First-principles data

When gaseous TaO(NH2) (name: amidooxotantalum) is calculated with r²SCAN-D4//ωB97X-D3(BJ) (remark: not checked against measurements), the vertical ionization energy is 7.15 eV, the adiabatic ionization energy is 7.06 eV, the vertical electron affinity (VEA) is 0.82 eV, the adiabatic electron affinity (AEA) is 0.95 eV and the negative-ion vertical detachment energy is 1.21 eV.
When gaseous P(OH)2 (name: dihydroxophosphorus) is calculated with CCSD(T)//ωB97X-D3(BJ) (remark: not checked against measurements), the vertical ionization energy is 7.58 eV and the adiabatic ionization energy is 7.11 eV.
We ran ωB97M-V//ωB97X-D3(BJ) on gaseous HfCl3(NEt2) (name: trichloro(diethylamido)hafnium) (remark: not checked against measurements) and found that its vertical ionization energy is 8.96 eV, its adiabatic ionization energy is 8.32 eV, its adiabatic electron affinity (AEA) is 0.64 eV and its negative-ion vertical detachment energy is 1.59 eV.
When gaseous W(CO)5(OH2) (name: aquapentacarbonyltungsten) is calculated with r²SCAN-D4//ωB97X-D3(BJ) (remark: not checked against measurements), the vertical ionization energy is 7.93 eV, the adiabatic ionization energy is 7.78 eV, the vertical electron affinity (VEA) is 1.16 eV, the adiabatic electron affinity for forming the anion as weakly bound fragments is 1.71 eV and the vertical electron detachment energy of the weakly bound anionic fragment complex is 2.76 eV.